First-principles data

[HSE] wurtzite ZnO (P63mc), Ce on Zn's site, charge +2: Ce–O distance to the 3 nearest O neighbors = 2.09 Å, spring constant along the Ce–O axis for each of the 3 nearest O atoms = 10.9 eV/Å², Ce–O distance (4th nearest O atom) = 2.15 Å, k_stretch(Ce–O) for the 4th nearest O = 8.4 eV/Å²